DFT results

Q: What does rev-vdW-DF2 give for Ti3Zr2HfN6 [C2/m] (remark: doubtful: it includes the strain energy of another functional's geometry)?
A: The mixing enthalpy with respect to R-3m HfTiN2 and R-3m ZrTiN2 is 0.938 meV/atom.